reaction Ru(chd)(CO)3* → Ru(chd)(CO)2* + CO* on Ru(10-15), chd: 1,3-cyclohexadiene / harmonic transition-state theory on rev-vdW-DF2 (remark: this method missed its lab check on barriers; it probably has a faster way to split) / decadic logarithm of the forward rate coefficient in s⁻¹ at 200 °C: 12.4 / decadic logarithm of the forward rate coefficient in s⁻¹ at 300 °C: 12.5 / decadic logarithm of the forward rate coefficient in s⁻¹ at 400 °C: 12.6 / log10(k_rev/s⁻¹) at 300 °C, per site at unit coverages: -4.2 / log10 of the probability of reaction per surface impingement from the gas at 300 °C: 0.0